Calculated properties

aqueous-phase scission of the tungsten–oxygen bond in WO2(OH)-OWO2OH (a molecular model for WO3) by the H2PO4⁻ ion, plus 3 explicit H2O, etchant conc. 1 M, route beginning with attachment of the incoming group to the metal
functional: r2SCAN-D4/SMD//B3LYP-D4
remark: this method missed its lab check; the metal has fewer neighbors than in many solids, so may react far more easily than its film; the metal may hold too few waters; ωB97M-V's barriers on metals are below measured ones; forms with a further bridge, which can be much lower, were left out
log10 of the per-bond transition state theory rate in s⁻¹ at 25 °C in 1 M etchant: 4.9

cubic TaN(100) + 1.3 H/nm² (adsorbed on the bare surface), reaction 1/2 H2(g) → H(surface), A = 0.77 nm² per surface cell
functional: rev-vdW-DF2//r2SCAN+rVV10
remark: not checked against measurements; the starting surface has a lower form
mean reaction energy between zero coverage and this coverage: -0.34 eV

non-crystalline In-Ga oxide of metal composition In:Ga = 1:5, O atom (bonded to 2 In and 2 Ga at 1.93 to 2.24 Å), melt-quench model no. 8, without defects
functional: r²SCAN
remark: such values missed their lab check; a learned potential made the glass
C_Q(¹⁷O): -1.94 MHz
EFG asymmetry parameter η: 0.51

bare β-Si3N4(0001), band of the symmetric Si-C stretch of CH3 bonded to Si (one mode per cell) at the reacting site after the step SiMe3(NMe2) → SiMe3* + NMe2*, 1.5 nm² cell
functional: rev-vdW-DF2
remark: such values missed their lab check in r2SCAN+rVV10; the product may have lower forms
ν̃_harm: 670 1/cm

carbon ingress at the (111) face of molybdenum, 1.9 C atoms/nm², from the lowest-energy site within 2.15 Å below the surface to the lowest-energy site at a depth of 2.15–4.3 Å
functional: BEEF-vdW + harmonic transition-state theory on rescaled rev-vdW-DF2 geometries and vibrations
remark: the same calculation in rev-vdW-DF2 missed its lab check
log₁₀ k (T = 200 °C, k in s⁻¹): -4.1
log₁₀ k (T = 300 °C, k in s⁻¹): -1.1
log₁₀ k (T = 400 °C, k in s⁻¹): 1.0

the reaction SiH2Cl2* → SiHCl2* + H* on Co/Si-terminated CoSi(100) precovered with 1.9 (EtCp) per nm², 1.56 nm² cell
functional: harmonic transition-state theory on r2SCAN+rVV10//rev-vdW-DF2
remark: the same calculation in rev-vdW-DF2 missed its lab check on clean surfaces' barriers; it may split as it lands; the slab's lower magnetic state isn't used
log10(k1/s⁻¹), forward step, T = 200 °C: 10.9
log10(k1/s⁻¹), forward step, T = 300 °C: 11.4
log10(k1/s⁻¹), forward step, T = 400 °C: 11.7

gas-phase dissociation SnH2(NMe2)2 → SnH2(NMe2) + NMe2
functional: CCSD(T)//ωB97X-D3(BJ)
remark: not checked against measurements
bond strength (BDE, 0 K): 2.59 eV

CaF2 (Fm-3m), Be on Ca's site
functional: HSE
remark: this charge state isn't settled
nearest-neighbor Be-F distance (charge state -2): 1.55 Å
Δr(Be) from the lattice site, q = -2: 1.26 Å

GaP (F-43m) with 6.25% of the Ga atoms replaced by Si (1.5×10²¹ cm⁻³), without spin-orbit coupling, periodic arrangement of neutral dopant atoms, undoped bulk r2SCAN cell dimensions
functional: TASK on r2SCAN geometries
remark: the same calculation in HSE06 missed its lab check; the sampled k-points may miss some valleys
EF − EV: 2.582 eV
electron effective mass from the plasma frequency: 0.401 m0
unscreened plasma frequency: 2.30 eV

α-Al2O3 (R-3c), Ga on Al's site next to Y on Al's site, charge +1, spin 1/2, about C1 symmetry, nucleus: O with 3 Al at 1.87 to 2.00 Å, with the most spin
functional: r2SCAN on HSE06 geometries
¹⁷O quadrupole coupling constant: -9.49 MHz
net unpaired spin inside the atomic Voronoi polyhedron: 0.585 electrons

AlSb (F-43m), recoiling Sb atom, bonded to 4 Al, 144-atom cell at 0 K, kicked along [-0.2 -1 -0.57], 29° from pointing at a bonded neighbour, on a line that passes 1.3 Å from the Al atom 2.3 Å ahead, one trajectory after a recoil of 17.2 eV
functional: RPBE on r2SCAN geometries
remark: not checked against measurements
stored energy E_stored of the displacement damage after structural relaxation: 3.88 eV

one F atom on free-standing monolayer 1H-WS2 with one S vacancy in the upper face, where it lands from above
functional: HSE06-D3(BJ) on r2SCAN+rVV10 geometries
total m_spin: 1 μ_B
computed gap between the highest occupied and lowest unoccupied states at Γ for a sheet supercell of 80 atoms: 1.50 eV